Task: estimate the PBEsol result for a single layer of SnS-type SnS (at +4% biaxial strain, relaxed from a polar start) (remark: not checked against measurements).
Answer: lattice period along the armchair axis 4.251 Å, lattice constant along the zigzag direction 4.207 Å, vertical centre-to-centre distance between the highest and lowest atoms 2.73 Å, polar displacement of the metal atoms along the armchair direction 0.340 Å, 2D polarization (in-plane) 253 pC/m and metal-ion effective charge averaged over its polar off-centering 4.2 e

Q: What does LDA give for 2D SnTe (monolayer, SnS prototype) (at -1% biaxial strain, relaxed from a polar start) (remark: not checked against measurements; it has no polar well)?
A: The lattice period along the armchair axis is 4.392 Å, the lattice constant along the zigzag direction is 4.392 Å, the vertical centre-to-centre distance between the highest and lowest atoms is 3.15 Å, the polar displacement of the metal atoms along the armchair direction is 0.000 Å, the armchair 2D stress σac (positive = tensile) is -0.86 N/m and the zigzag 2D stress σ_zig (positive = tensile) is -0.86 N/m.

Q: What does PBEsol give for 2D GeSe (monolayer, SnS prototype) (at -2% strain along the armchair axis with the other axis held, relaxed from a polar start) (remark: not checked against measurements)?
A: The lattice period along the armchair axis is 3.989 Å, the lattice constant along the zigzag direction is 3.943 Å, the vertical centre-to-centre distance between the highest and lowest atoms is 2.67 Å, the polar displacement of the metal atoms along the armchair direction is 0.189 Å, the 2D polarization (in-plane) is 236 pC/m and the metal-ion effective charge averaged over its polar off-centering is 6.1 e.

Q: What does r²SCAN give for 2D GeS (monolayer, SnS prototype) (at -4% biaxial strain, relaxed from a polar start) (remark: not checked against measurements)?
A: The lattice period along the armchair axis is 4.502 Å, the lattice constant along the zigzag direction is 3.394 Å, the vertical centre-to-centre distance between the highest and lowest atoms is 2.65 Å, the polar displacement of the metal atoms along the armchair direction is 0.628 Å, the armchair 2D stress σac (positive = tensile) is -1.84 N/m and the zigzag 2D stress σ_zig (positive = tensile) is -3.50 N/m.